DFT results

Q: What does PBE give for Mg substituting for In in wurtzite InN [P63mc] (1 in 18)?
A: The energy of substitution is -0.22 eV.

Q: What does PBEsol give for Sn substituting for As in zinc-blende GaAs [F-43m] (1 in 16) (remark: doubtful)?
A: The energy of substitution is 1.38 eV.